Simulation summary

Within PBEsol ΔSCF on r²SCAN+rVV10 geometries, a C atom (bonded to H and 2 C, and to Si of the surface; one of 2 alike) of intact adsorbed CoCp(CO)2 on bare NiSi(010), in the setting Pnma, whose b is the shortest axis (coverage 0.89 per nm²) (remark: not checked against measurements; the thin slab distorts; the surface is metastable, as it has a lower form; partly dissociated, with a bond stretched by over 18%) is found to have a core-level C 1s binding-energy shift (relative to C bonded to H, 2 C and Co in gaseous CoCp(CO)2, after adding the adsorbate-free surface's work function) of -2.30 eV.

A C atom (bonded to 3 F and C) of intact adsorbed CF3COOH on clean monoclinic ZrO₂(-111) slab (θ = 0.75 nm⁻²) was studied in HSE06 ΔSCF on r²SCAN+rVV10 geometries (remark: not checked against measurements; at best metastable, as a reacted form is lower; a bond of the surface opens), where its C 1s XPS chemical shift referenced to the C atom bonded to C and 3 F in the free CF₃COOH molecule equals -2.24 eV.

Rhᵢ in 4H-carborundum [P6₃mc] (4H polytype, charge -1, atom: C with 4 Si at 1.75 to 2.03 Å and 1 Rh at 2.07 Å, 2.1 Å from the defect) was studied in PBEsol ΔSCF on r²SCAN geometries (remark: such values missed their lab check), where its C 1s core-level shift relative to the same site in the perfect crystal equals -0.48 eV and its C 1s core-level binding energy shift relative to the average over C sites in the perfect crystal equals -0.45 eV.

A C atom (in C7H18NSi, which has no bond to the surface; bonded to 2 H and 2 C; one of 2 alike) of reacted trimethyl(pyrrolidino)silane (turned into C7H18NSi (with H from the slab, with no bond to the surface)) on OH-terminated anatase TiO₂(001) (4.7 terminal OH nm⁻²) (θ = 0.78 nm⁻²) was studied in PBEsol ΔSCF on r²SCAN+rVV10 geometries (remark: not checked against measurements; the real surface's full reconstruction is left out; other products may be lower), where its core-level C 1s binding-energy shift (relative to C bonded to 2 H and 2 C in gaseous SiMe3(NC4H8)) equals 0.45 eV.